[PET-OMat-S (machine-learned potential)] HgCd2Mg2Te5 (space group R3m, no. 160), -1.2% biaxial strain parallel to (0001): lowest optical phonon frequency at Γ (imaginary shown as negative) = 17.05 cm⁻¹
[SOGGA11] MgTiPtCu (space group F-43m): lowest optical phonon frequency at Γ (imaginary shown as negative) = 86.40 cm⁻¹